Simulation summary

formula	case	functional	remark	equilibrium defect charge state across the full band gap of Si0.5Ge0.5 [e]
an O vacancy near the interface of SiO2 on Si0.5Ge0.5(001) strained to Si	0.7 Å into the amorphous SiO2 from interface 2, at a site bonded to 2 Si	TASK	one site in one model; shallow levels aren't counted	0.00
H interstitial near the interface between HfO2/SiO2 and Si0.5Ge0.5(001) strained to Si	3.0 Å into the amorphous SiO2 from interface 2, the first interface of SiO2 with HfO2, bonded to 1 O at charge +1, bonded to 1 Si at charge -1	TASK	one site in one model; shallow levels aren't counted	-1